Nb4Au (space group Fmmm), uniaxial strain ∥ [001]: -1.2% / DFT-PBEsol / volume per atom 17.2 A^3/atom
TaVCo2 (space group P21/m), at a pressure of 4 GPa / DFT-PBEsol / calculated E_gap 0.00 eV
Sn2TaZrO6 (space group R3m) / DFT-r2SCAN / volume per atom 14.1 A^3/atom
C6H10S2 (space group P21/c), -1.5% (001) biaxial strain / HISS / calculated E_gap 5.22 eV
Ba2Au3Se2Te2 (space group I4/mmm) / PET-OMAD-S (machine-learned potential) / B_0 33 GPa
Sn5Zn2Se3Te4 (space group Imm2) / DFT-PBEsol / formation enthalpy -0.28 eV/atom
RbAlSe2O8 (space group P-3m1), at a pressure of 12 GPa / optB88-vdW / calculated E_gap 3.50 eV
KAgBa2Sb2 (space group P-6m2) / DFT-r2SCAN / formation enthalpy -0.74 eV/atom